Simulation summary

- K₂GaB₅O₁₀·4H₂O (space group C222₁, #20): r2SCAN (remark: has imaginary modes) wavenumber of the most imaginary phonon mode -94 1/cm, phonon cut-off frequency ν_max 3783 1/cm, highest long-wavelength LO phonon frequency ω_LO 3783 1/cm
- InBr3 (space group C2/m): r²SCAN and r²SCAN+rVV10 ε(0) 7.0
- Sc₂TiO₅ (space group Cmc2₁, #36), n-type carriers: r²SCAN + SOC thermoelectric power (TEP) at 900 K with doping of 1e+18 per cubic centimetre -815 μV K⁻¹, thermoelectric power (TEP) at 900 K with doping of 1e+19 per cubic centimetre -616 μV K⁻¹, thermoelectric power (TEP) at 900 K with doping of 1e+20 per cubic centimetre -418 μV K⁻¹, thermoelectric power (TEP) at 900 K with doping of 1e+21 per cubic centimetre -218 μV K⁻¹
- CrAsS (space group P2₁3, #198): r²SCAN and HSE06 (remark: signs depend on the cell's orientation) piezoelectric tensor component e14 -0.12 C m⁻²
- Sr₂Sn(Se₄)(OH)₆·6H₂O (space group P1̄, #2), n-type carriers: r²SCAN + SOC (remark: The undoped crystal's own electrons and holes change the coefficient by 10 μV/K or more up to 10¹⁹ per cm³ at 900 K, and the second set's often at heavier doping and lower temperature too. Those values hang on the gap, and on giving electrons and holes the same relaxation time. r2SCAN usually makes a gap too narrow. HSE06 gives these bands a gap of 1.45 eV) thermoelectric power (TEP) at 300 K with doping of 1e+18 per cubic centimetre -514 μV K⁻¹, thermoelectric power (TEP) at 300 K with doping of 1e+19 per cubic centimetre -315 μV K⁻¹, thermoelectric power (TEP) at 300 K with doping of 1e+20 per cubic centimetre -124 μV K⁻¹, thermoelectric power (TEP) at 300 K with doping of 1e+21 per cubic centimetre -18 μV K⁻¹
- tetragonal CsPb₂Cl₅, p-type carriers: HSE06 + SOC thermoelectric power (TEP) at 900 K with doping of 1e+18 per cubic centimetre 807 μV K⁻¹, thermoelectric power (TEP) at 900 K with doping of 1e+19 per cubic centimetre 609 μV K⁻¹, thermoelectric power (TEP) at 900 K with doping of 1e+20 per cubic centimetre 410 μV K⁻¹, thermoelectric power (TEP) at 900 K with doping of 1e+21 per cubic centimetre 207 μV K⁻¹
- Cu₂In₂SeS₃ (space group C2, #5), at 300 K: r2SCAN lattice contribution to the thermal conductivity 6.8 W/m-K, κ_L (isotopically pure) 6.8 W/m-K, κ_L at 100 nm grain size 2.7 W/m-K, phonon thermal diffusivity D_ph 3.9 mm²/s, constant-volume volumetric heat capacity ρc_v 1.75 MJ/(m³ K), heat-capacity-weighted anharmonic phonon linewidth as a percentage of frequency 2.7
- CeRh₃ (space group Pm3̄m, #221): PBEsol + SOC Drude plasma frequency 5.5 eV, rms Fermi velocity 0.48 ×10⁶ m/s, Fermi-level density of states g(E_F) summed over spin 0.78 per eV per atom, electron–phonon coupling constant λ 0.29, transport electron-phonon coupling constant 0.31, phonon energy at 50% of the integrated transport EPC strength λ_tr 16 meV